Simulation summary

Calculations on a substitutional Ti impurity at the Si site complexed with a C-on-Si antisite defect in 4H-SiC (ground-state configuration in each charge state) with DFT (r2SCAN) (remark: not checked against measurements) yield a relaxation volume (charge -1, Fermi level at the valence band top) of -3.2 Å³, a relaxation volume (charge -1, Fermi level at the conduction band bottom) of -3.5 Å³, a slope of the formation energy with tensile biaxial strain in the (001) plane (charge -1, Fermi level at the valence band top) of 45 meV/%, a slope of the formation energy with tensile strain under uniaxial stress along [100] (charge -1, Fermi level at the valence band top, minimum over orientations) of -23 meV/% and a slope of the formation energy with tensile strain under uniaxial stress along [100] (charge -1, Fermi level at the valence band top, maximum over orientations) of 39 meV/%.
With DD-r2SCAN, we obtain for a substitutional Mg impurity at the Al site complexed with a substitutional Ge impurity at the Al site in alpha-Al2O3 (R-3c, rhombohedral) (ground-state configuration in each charge state) (remark: not checked against measurements) a relaxation volume (charge 0) of 4.9 Å³, a slope of the formation energy with tensile biaxial strain in the (001) plane (charge 0) of -143 meV/% and a slope of the formation energy with tensile strain under uniaxial stress along [100] (charge 0) of -51 meV/%.